First-principles data

In2Ga2SeTe3 in P3m1 | evGW@r2SCAN (remark: doubtful) | calculated widest gap near the Fermi level: 0.214 eV | calculated gap between filled and empty levels: 0.214 eV
orthorhombic Cd2O4Sn, Pb_Sn center, 1/4 substitution | PBEsol | calculated widest gap near the Fermi level: 0.252 eV | calculated gap between filled and empty levels: 0.252 eV